DFT results

As1 Na4 P1 Rb2 in Pmm2 by DFT (PBEsol) -> volume 30 Å³ per atom
Bi8 O3 S9 in P1 by MACE-MPA-0 (machine-learned potential) -> volume 26 Å³ per atom
In2 Mo1 O8 Te1 in Cmmm by HISS -> theoretical smallest valence-to-conduction band gap at the same k-point 1.645 eV, m<sub>h</sub>* (harmonic average over directions) 0.387 m₀
Au2 Ge1 Sb1 in R-3m, neutral germanium antisite on the antimony site, pure-element reservoirs, 28-atom supercell by r²SCAN+rVV10 -> defect formation enthalpy ΔH<sub>f</sub> 0.4 eV